Simulation summary

DFT-PBEsol gives ceria (CeO2) (Fm-3m) (+1% biaxial strain in the (111) plane) a unit-cell parameter a of 5.414 angstrom, a density of 7.205 g/cm³, an avg. NN distance rNN of 2.316 angstrom, a shortest O–neighbor distance in the first coordination shell of 2.316 angstrom, a maximum first-shell O–neighbour separation r_max of 2.354 angstrom and a (111) out-of-plane strain of -1.094 %. In experiments on unstrained CeO2 (Fm-3m), the density is 7.1 g/cm³ (theoretical density). In experiments on unstrained CeO2 (cerianite, Fm-3m), a = 5.411 Å.
DFT-PBEsol gives monoclinic WSi3O8 (No. 5) (-1% axial strain in the [001] direction) a unit-cell parameter a of 7.910 angstrom, a unit cell dimension b of 6.246 angstrom, a c-axis length of 7.903 angstrom, a density of 3.370 g/cm³, an avg. NN distance rNN of 1.644 angstrom and a shortest W–neighbor distance in the first coordination shell of 1.865 angstrom.